r²SCAN + T-matrix and Boltzmann transport predicts that an O-for-Ge substitution (O_Ge) in zinc-blende GeSi (ordered model, charge -1, 1 unpaired electron, O relaxed off the site, like an interstitial beside a vacancy, no free-carrier scattering, 1e20 defects/cm³, 300 K, relaxation-time approximation) (remark: this method missed its lab check on dopants that give free carriers; leaves out scattering by the defect's spin or reorientation; the real, disordered material conducts heat much less well) has a ν at 50% cumulative κL of 1.2 THz and a phonon mean free path ℓ at which the normalised accumulated κ is 50% of 820 nm.
PBEsol (partly with r²SCAN force constants) + T-matrix and Boltzmann transport gives a Cu-for-Zn substitution (Cu_Zn) in wurtzite OZn (defect charge +1, spin moment 2 μB, concentration 1·10²⁰ cm⁻³, RTA solution at T = 300 K, neglecting scattering by free electrons and holes) (remark: the same calculation in r2SCAN missed its lab check on dopants that give free carriers; the defect's scattering is probably a little low; leaves out scattering by the defect's spin or reorientation; the change in the bonds probably reaches beyond the atoms calculated; from a small supercell, whose images affect the defect strongly; sensitive to a small gap between the defect's levels) a ν at 50% cumulative κL of 2.0 THz and a phonon mean free path ℓ at which the normalised accumulated κ is 50% of 110 nm.
PBEsol (partly with r²SCAN force constants) + T-matrix and Boltzmann transport gives a P-for-O substitution (P_O) in corundum-type Ga₂O₃ (charge state +5, off-site P (interstitial–vacancy-like), free-carrier scattering neglected, defect concentration 1×10²⁰ cm⁻³, 300 K, RTA) (remark: the same calculation in r2SCAN missed its lab check on dopants that give free carriers; the defect's scattering is probably a little low) a ν at 50% cumulative κL of 2.0 THz and a phonon mean free path ℓ at which the normalised accumulated κ is 50% of 47 nm.
r²SCAN + T-matrix and Boltzmann transport gives Si on N's site in wurtzite GaN (P63mc) (neutral, 1 unpaired electron, 1e20 defects/cm³, 300 K, relaxation-time approximation) (remark: this method missed its lab check; leaves out scattering by the defect's spin or reorientation; the change in the bonds probably reaches beyond the atoms calculated) a ν at 50% cumulative κL of 2.4 THz and a phonon mean free path ℓ at which the normalised accumulated κ is 50% of 170 nm.
r²SCAN + T-matrix and Boltzmann transport gives substitutional Fe (Fe_C) in cubic diamond (C) (defect charge +1, spin moment 1 μB, 1×10²⁰ defects per cm³, 300 K, BTE-RTA, phonon-electron scattering not included) (remark: this method missed its lab check on dopants that give free carriers; leaves out scattering by the defect's spin or reorientation) a ν at 50% cumulative κL of 9.8 THz and a phonon mean free path ℓ at which the normalised accumulated κ is 50% of 260 nm.
HSE06 (partly with r²SCAN force constants) + T-matrix and Boltzmann transport gives a Sr-for-Zn substitution (Sr_Zn) in GaInO₄Zn (R3m) (ordered structure, neutral defects at 1 × 10²⁰ cm⁻³, 300 K, RTA) (remark: the same calculation in r2SCAN missed its lab check; the real, disordered material conducts heat much less well) a ν at 50% cumulative κL of 1.5 THz and a phonon mean free path ℓ at which the normalised accumulated κ is 50% of 110 nm.
r²SCAN + T-matrix and Boltzmann transport predicts that a Cu-on-B substitution in zincblende boron phosphide (F$\bar{4}$3m, No. 216) (-2 charge state, 1 × 10²⁰ defects per cm³, at 300 K within the relaxation time approximation, excluding scattering by free carriers) (remark: this method missed its lab check on dopants that give free carriers) has a ν at 50% cumulative κL of 3.2 THz and a phonon mean free path ℓ at which the normalised accumulated κ is 50% of 470 nm.
r²SCAN + T-matrix and Boltzmann transport predicts that an interstitial As atom (Asᵢ) in cubic InP (F4̄3m) (charge 0, 1 unpaired e⁻, defect conc. 1E20/cm³, temp. 300 K, BTE-RTA) (remark: this method missed its lab check; leaves out scattering by the defect's spin or reorientation; its structure depends on the supercell's size) has a ν at 50% cumulative κL of 0.98 THz and a phonon mean free path ℓ at which the normalised accumulated κ is 50% of 160 nm.
PBEsol (partly with r²SCAN force constants) + T-matrix and Boltzmann transport predicts that substitutional Nb (Nb_Ge) in diamond-cubic Ge (charge state +1, off-site Nb (interstitial–vacancy-like), free-carrier scattering neglected, defect concentration 1×10²⁰ cm⁻³, 300 K, RTA) (remark: the same calculation in r2SCAN missed its lab check on dopants that give free carriers; rough, as its electronic state depends on the k-points; the host's gap nearly or wholly closes in this functional; rough, as an atom is too loosely held to be harmonic; the force constants are rough; sensitive to a small gap between the defect's levels) has a ν at 50% cumulative κL of 0.57 THz and a phonon mean free path ℓ at which the normalised accumulated κ is 50% of 1300 nm.
r²SCAN + T-matrix and Boltzmann transport predicts that a K-for-Si substitution (K_Si) in β-N₄Si₃ (P6₃/m) (charge state -3, off-site K (interstitial–vacancy-like), free-carrier scattering neglected, defect concentration 1×10²⁰ cm⁻³, 300 K, RTA) (remark: this method missed its lab check on dopants that give free carriers; the defect's scattering is probably a little low; this method makes the pure crystal's conductivity far too high; rough, as a distortion around the defect is nearly unstable) has a ν at 50% cumulative κL of 2.8 THz and a phonon mean free path ℓ at which the normalised accumulated κ is 50% of 320 nm.
PBEsol (partly with r²SCAN force constants) + T-matrix and Boltzmann transport gives an As-for-N substitution (As_N) in w-InN (defect charge q = 0, n_def = 1 × 10^20 cm^-3, T = 300 K, RTA solution) (remark: the same calculation in r2SCAN missed its lab check; the host's gap nearly or wholly closes in this functional) a ν at 50% cumulative κL of 2.5 THz and a phonon mean free path ℓ at which the normalised accumulated κ is 50% of 190 nm.
r²SCAN + T-matrix and Boltzmann transport predicts that an interstitial Au atom (Auᵢ) in wurtzite AlN (P6₃mc) (charge state +1, free-carrier scattering neglected, defect concentration 1 × 10²⁰ cm⁻³, T = 300 K, RTA) (remark: this method missed its lab check on dopants that give free carriers; the defect's scattering is probably a little low; rough, as an atom is too loosely held to be harmonic) has a ν at 50% cumulative κL of 6.1 THz and a phonon mean free path ℓ at which the normalised accumulated κ is 50% of 50 nm.